Computed values

Task: estimate the r²SCAN result for tetragonal RuBaAs (space group P4/nmm) (under biaxial strain of +1% in the (001) plane).
Answer: lattice parameter a 4.241 Å, cell length c 9.862 Å, density ρ 5.867 g/cc, average nearest-neighbor distance 2.760 Å, d_min(Ru–first shell) 2.448 Å and longest Ru bond length in the first coordination shell 2.448 Å